Calculated properties

When a Zn_Ga center in Ti4GaGeN2 (space group P-6m2) (1-in-4 replacement) is calculated with DFT (PBEsol), the substitution energy E_sub is 0.70 eV.